At the transition-state theory on r2SCAN+rVV10 level, the reaction N-H* + ZrCl4 → N-ZrCl3* + HCl on amorphous Si3N4 with 4.3 NH2 and 4.3 NH per nm² (1.16 nm² cell, gas at 10 Pa) (remark: this method missed its lab check on sticking probabilities; an unconfirmed saddle; its edge-sharing tetrahedra may be unusually reactive; one patch of a glass that a learned potential made; the slab has a lower form; with estimated vibrations) shows an Arrhenius activation energy of the surface reaction starting from the adsorbed state at 250 °C of 1.13 eV, a log10 of the frequency factor for reaction of the adsorbed molecule in s⁻¹ at 250 °C of 12.6, a log10 of the first-order rate constant for reaction of the adsorbed species, in s⁻¹, at 250 °C of 1.7, a log10 of the back-reaction rate constant in s⁻¹ at 250 °C of 10.7 and a log10 of the reactive sticking probability at 250 °C of 0.0.